Task: estimate the revPBE result for Ni7Si4 [P-6m2] (+3% biaxial strain in the (0001) plane).
Answer: DOS within ~0.4 eV of E$_{F}$ 0.521 states/eV per atom

Q: What does DFT (LDA) give for calcium nickel sulfide (CaNi$_{4}$S$_{8}$) [R$\bar{3}$m] (remark: not the ground state)?
A: The DOS within ~0.4 eV of E$_{F}$ is 0.609 states/eV per atom and the largest single-site spin moment (m$_{max}$) is 0.000 Bohr magnetons.

Task: estimate the DFT-r2SCAN result for Cr$_{2}$Nb$_{2}$C$_{3}$Si [P3m1].
Answer: DOS within ~0.4 eV of E$_{F}$ 0.483 states/eV per atom, spin polarization around the Fermi energy 29.73 % and largest single-site spin moment (m$_{max}$) 2.141 Bohr magnetons

Task: estimate the DFT-PBE result for Sn2SSe3 [P-3m1] (remark: doubtful).
Answer: DOS within ~0.4 eV of E$_{F}$ 0.397 states/eV per atom

Q: What does DFT (LDA) give for PtMn [P4/mmm] (+4.5% shear strain between [100] and [001])?
A: The DOS within ~0.4 eV of E$_{F}$ is 0.671 states/eV per atom and the largest single-site spin moment (m$_{max}$) is 3.414 Bohr magnetons.
When unstrained PtMn (P4/mmm) is measured, the ordered moment is 4.3 μB (for Mn, atomically ordered).

Task: estimate the r2SCAN+D3(BJ) result for B6N5Sb [Amm2].
Answer: DOS within ~0.4 eV of E$_{F}$ 0.126 states/eV per atom

Q: What does DFT-PBEsol give for intermetallic Ag$_{9}$InSnBi [P3m1] (+2% isotropic strain within the (0001) plane)?
A: The DOS within ~0.4 eV of E$_{F}$ is 0.342 states/eV per atom.

Q: What does WC give for titanium niobium carbide (Ti$_{7}$NbC$_{4}$) [R3m]?
A: The DOS within ~0.4 eV of E$_{F}$ is 0.563 states/eV per atom.

Q: What does DFT-PBEsol give for ordered Ge$_{0.5}$Si$_{4.5}$C [Cm] (+1.5% isotropic strain within the (010) plane)?
A: The DOS within ~0.4 eV of E$_{F}$ is 0.144 states/eV per atom, the strain energy is 5.155 meV/atom and the avg. in-plane stress (+ = tension) is 3.374 GPa.

Q: What does DFT-r2SCAN give for hafnium aluminum carbide (Hf$_{3}$Al$_{3}$C$_{5}$) [P6$_{3}$/mmc] (-2% isotropic strain within the (0001) plane)?
A: The DOS within ~0.4 eV of E$_{F}$ is 0.074 states/eV per atom, the strain energy is 16.50 meV/atom and the avg. in-plane stress (+ = tension) is -11.53 GPa.

Task: estimate the DFT-r2SCAN result for intermetallic AuNi$_{3}$Sn$_{4}$ [Pmma].
Answer: DOS within ~0.4 eV of E$_{F}$ 0.462 states/eV per atom

Task: estimate the GFN1-xTB (tight binding) result for InB$_{5}$As$_{6}$ [Amm2] (pressure: 3 GPa) (remark: doubtful: it relaxed to a cell whose proportions differ from the given one's by over 8%).
Answer: DOS within ~0.4 eV of E$_{F}$ 0.147 states/eV per atom